DFT results

Crystal & Symmetry & Theory & Result \\
\hline
tetragonal GaRhNiV & No. 119 & r2SCAN meta-GGA & mean Bader charge (V) 1.13 e; mean Bader charge (Ni) -0.34 e; mean Bader charge (Rh) -0.98 e; mean Bader charge (Ga) 0.19 e \\
monoclinic CuSc2As & No. 11 & r2SCAN meta-GGA & mean Bader charge (Sc) 1.53 e; mean Bader charge (Cu) -1.38 e; mean Bader charge (As) -1.68 e \\
MnCu4Zn15 & P4/mmm & r2SCAN meta-GGA & mean Bader charge (Mn) 0.43 e; mean Bader charge (Cu) -0.19 e; mean Bader charge (Zn) 0.02 e \\
β-zirconium nitride bromide & - & r2SCAN+rVV10 & mean Bader charge (Zr) 2.34 e; mean Bader charge (N) -1.69 e; mean Bader charge (Br) -0.65 e \\
sodium sulfate-II & - & r2SCAN meta-GGA & mean Bader charge (Na) 0.90 e; mean Bader charge (S) 4.07 e; mean Bader charge (O) -1.47 e \\
Li5NbO5 & C2/m & r2SCAN meta-GGA & mean Bader charge (Li) 0.89 e; mean Bader charge (Nb) 2.86 e; mean Bader charge (O) -1.47 e \\
C14H4Br10 & P-1 & r2SCAN+rVV10 & mean Bader charge (C) 0.00 e; mean Bader charge (H) 0.05 e; mean Bader charge (Br) -0.02 e \\
tetragonal Cu2GeF6 & No. 136 & r2SCAN meta-GGA & mean Bader charge (Cu) 0.87 e; mean Bader charge (Ge) 2.75 e; mean Bader charge (F) -0.75 e \\
CuCoO3 & R-3 & r2SCAN+U & mean Bader charge (Cu) 1.41 e; mean Bader charge (Co) 1.57 e; mean Bader charge (O) -0.99 e \\
monoclinic V8MgO20 & No. 6 & r2SCAN+U+rVV10 & mean Bader charge (Mg) 1.77 e; mean Bader charge (V) 2.29 e; mean Bader charge (O) -1.00 e \\
monoclinic CsV3[BP2O8(OH)2]2·2H2O & No. 12 & r2SCAN+U & mean Bader charge (Cs) 0.93 e; mean Bader charge (V) 2.06 e; mean Bader charge (H) 0.64 e; mean Bader charge (B) 2.45 e; mean Bader charge (P) 3.89 e; mean Bader charge (O) -1.49 e \\
YbPdH3 & Pm-3m & r2SCAN meta-GGA & mean Bader charge (Yb) 1.50 e; mean Bader charge (Pd) -0.43 e; mean Bader charge (H) -0.36 e \\
triclinic C12H13N2O8V & No. 2 & r2SCAN+rVV10 & mean Bader charge (N) -1.39 e; mean Bader charge (H) 0.32 e; mean Bader charge (V) 2.21 e; mean Bader charge (C) 0.46 e; mean Bader charge (O) -1.15 e \\
trigonal InPbTlBr6 & No. 163 & r2SCAN+rVV10 & mean Bader charge (Tl) 0.72 e; mean Bader charge (Pb) 1.21 e; mean Bader charge (In) 1.54 e; mean Bader charge (Br) -0.58 e \\
monoclinic SnGa3Mg6 & No. 14 & r2SCAN meta-GGA & mean Bader charge (Mg) 1.42 e; mean Bader charge (Ga) -2.13 e; mean Bader charge (Sn) -2.14 e \\
cubic AuV6Ge & No. 200 & r2SCAN meta-GGA & mean Bader charge (V) 0.58 e; mean Bader charge (Au) -2.04 e; mean Bader charge (Ge) -1.42 e \\
monoclinic Sn2PuRbF8 & No. 10 & r2SCAN+rVV10 & mean Bader charge (Rb) 0.91 e; mean Bader charge (Pu) 2.30 e; mean Bader charge (Sn) 1.61 e; mean Bader charge (F) -0.80 e \\
monoclinic Cs3Sb2N3O9F6 & No. 15 & r2SCAN meta-GGA & mean Bader charge (Cs) 0.94 e; mean Bader charge (Sb) 2.19 e; mean Bader charge (N) 0.88 e; mean Bader charge (O) -0.58 e; mean Bader charge (F) -0.77 e \\
monoclinic HgH2P4O12 & No. 14 & r2SCAN meta-GGA & mean Bader charge (Hg) 1.37 e; mean Bader charge (H) 0.69 e; mean Bader charge (P) 3.88 e; mean Bader charge (O) -1.52 e \\
monoclinic MnCr3Zr2 & No. 12 & r2SCAN meta-GGA & mean Bader charge (Zr) 1.14 e; mean Bader charge (Cr) -0.50 e; mean Bader charge (Mn) -0.80 e \\
tetragonal SrCu2(BO3)2 (SCBO) & No. 121 & r2SCAN meta-GGA & mean Bader charge (Sr) 1.69 e; mean Bader charge (Cu) 1.17 e; mean Bader charge (B) 2.41 e; mean Bader charge (O) -1.47 e \\
triclinic C8H12Cl6N6O2Sn & No. 2 & r2SCAN+rVV10 & mean Bader charge (Sn) 2.15 e; mean Bader charge (C) 0.93 e; mean Bader charge (O) -1.25 e; mean Bader charge (N) -1.32 e; mean Bader charge (H) 0.39 e; mean Bader charge (Cl) -0.63 e \\
monoclinic C10H4Cl4N2O2 & No. 15 & r2SCAN+rVV10 & mean Bader charge (C) 0.50 e; mean Bader charge (H) 0.14 e; mean Bader charge (O) -1.14 e; mean Bader charge (N) -1.24 e; mean Bader charge (Cl) -0.21 e \\
cubic Cr4InS8 & No. 216 & r2SCAN meta-GGA & mean Bader charge (In) 1.37 e; mean Bader charge (Cr) 1.41 e; mean Bader charge (S) -0.88 e \\
trigonal Al6Fe10B & No. 162 & r2SCAN meta-GGA & mean Bader charge (Fe) -0.73 e; mean Bader charge (Al) 1.36 e; mean Bader charge (B) -0.85 e \\
Y3Ni2Sn7 & Cmmm & r2SCAN meta-GGA & mean Bader charge (Y) 1.60 e; mean Bader charge (Ni) -0.64 e; mean Bader charge (Sn) -0.50 e \\
BaZn2(BO3)2 & P-1 & r2SCAN meta-GGA & mean Bader charge (Ba) 1.67 e; mean Bader charge (Zn) 1.34 e; mean Bader charge (B) 2.41 e; mean Bader charge (O) -1.53 e \\
tetragonal GaInTl2Te4 & No. 121 & r2SCAN+rVV10 & mean Bader charge (Tl) 0.49 e; mean Bader charge (In) 0.82 e; mean Bader charge (Ga) 0.70 e; mean Bader charge (Te) -0.63 e \\
Ba4AlP4 & P42/nmc & r2SCAN+rVV10 & mean Bader charge (Ba) 1.33 e; mean Bader charge (Al) 2.05 e; mean Bader charge (P) -1.85 e \\
monoclinic Co2Zr5 & No. 15 & r2SCAN meta-GGA & mean Bader charge (Zr) 0.92 e; mean Bader charge (Co) -2.29 e \\
orthorhombic CdCuCs2Br5 & No. 36 & r2SCAN+rVV10 & mean Bader charge (Cs) 0.84 e; mean Bader charge (Cu) 0.52 e; mean Bader charge (Cd) 1.09 e; mean Bader charge (Br) -0.66 e \\
Zr2TiAg & P4/mmm & r2SCAN meta-GGA & mean Bader charge (Zr) 0.30 e; mean Bader charge (Ti) 0.42 e; mean Bader charge (Ag) -1.02 e \\